{"formula": "La6Sn3O2", "sg": "I4/mmm", "xc": "r²SCAN+rVV10", "volume [Å3/atom]": 28.9}